First-principles data

HSE06 ΔSCF on r2SCAN+rVV10 geometries run on hydroxylated β-Ga₂O₃(010) at a terminal OH coverage of 5.8 nm⁻² and a bridging OH coverage of 5.8 nm⁻², surface Ga atom (bonded to 5 O, and to Cl of the adsorbate; 1.8 Å below the adsorbate-free surface's top heavy atom) beside reacted SiMe3Cl (split into C3H9Si (on O) and Cl (on Ga)), surface concentration Γ = 0.73 nm⁻² (remark: its lab check passed, but had no case like this; its calibration, in a metal, may not carry over; other products may be lower) finished: E_B(Ga 2p3/2) (adsorbate-free surface E_vac = 0, calibrated to one experimental line) = 1122.68 eV
PBEsol ΔSCF on r2SCAN+rVV10 geometries run on α-cristobalite SiO₂(101) surface with 4.9 single silanol groups per nm², Ga atom (bonded to 3 C, and to O of the surface) of intact adsorbed Ga(tBu)3, surface concentration Γ = 0.61 nm⁻² (remark: its lab check passed, but had no case like this; its calibration, in a metal, may not carry over) finished: E_B(Ga 2p3/2) (adsorbate-free surface E_vac = 0, calibrated to one experimental line) = 1121.29 eV